C11H15CrN2O10 (space group C2/c) by r2SCAN+rVV10 → CBM effective mass 5.30 m₀
orthorhombic C10H4F2O2S (space group Pnma) by r2SCAN+rVV10 → CBM effective mass 3.80 m₀
orthorhombic Cs3Ge2Br3Cl4 (space group Imm2) by r2SCAN+rVV10 → CBM effective mass 0.19 m₀
Li6Br5Cl (space group C2/m) by DFT-r2SCAN → CBM effective mass 0.39 m₀
triclinic NpH4I5 (space group P1) by r2SCAN+rVV10 → CBM effective mass 4.10 m₀
Be3(AsO4)2·2H2O (space group C2/c) by DFT-r2SCAN → CBM effective mass 0.56 m₀
monoclinic PaMo5O16 (space group P2) by r2SCAN+U → CBM effective mass 2.70 m₀
monoclinic CdB2O2(OH)4 (space group C2/c) by DFT-r2SCAN → CBM effective mass 0.52 m₀
UO2 (space group Fm-3m) by r2SCAN+U → CBM effective mass 4.20 m₀
rhombohedral Sc(OH)3 (space group R-3) by DFT-r2SCAN → CBM effective mass 3.00 m₀
triclinic CuSeF6 (space group P-1) by DFT-r2SCAN → CBM effective mass 1.50 m₀
monoclinic KIrCl6 (space group C2/c) by r2SCAN+rVV10 → CBM effective mass 10.00 m₀
GaAlS3 (space group Cc) by DFT-r2SCAN → CBM effective mass 0.45 m₀
triclinic ZnInGaTe2Se2 (space group P1) by r2SCAN+rVV10 → CBM effective mass 0.17 m₀
Ca2RhVO6 (space group P21/c) by DFT-r2SCAN → CBM effective mass 0.64 m₀
tetragonal NH4CsBr2 (space group I41/amd) by DFT-r2SCAN → CBM effective mass 0.41 m₀
monoclinic Na2DyHoS4 (space group P2/m) by DFT-r2SCAN → CBM effective mass 0.55 m₀
orthorhombic K2BaCdP2 (space group Pmc21) by r2SCAN+rVV10 → CBM effective mass 0.20 m₀
trigonal Fr3K(SeO3)2 (space group P-3m1) by DFT-r2SCAN → CBM effective mass 3.10 m₀
orthorhombic Cs2TiTeS2 (space group Cmcm) by r2SCAN+rVV10 → CBM effective mass 1.10 m₀
RbK2ZnCl5 (space group I4/mcm) by r2SCAN+rVV10 → CBM effective mass 0.48 m₀
orthorhombic Rb5LaO4 (space group Pmmn) by r2SCAN+rVV10 → CBM effective mass 0.49 m₀
dehydrated natrolite (Na2Al2Si3O10) (space group C2) by DFT-r2SCAN → CBM effective mass 0.48 m₀
alpha-PrB3O6 by DFT-r2SCAN → CBM effective mass 2.40 m₀